Simulation summary

vdW-DF-cx predicts that tetragonal TlNaCdSnS4 [I-4, No. 82] (remark: doubtful: it relaxed to a cell whose proportions differ from the given one's by over 8%) has a heat of formation of -0.7 eV atom⁻¹.
r2SCAN gives trigonal ordered GaP0.25As0.75 [P3m1, No. 156] a heat of formation of -0.5 eV atom⁻¹.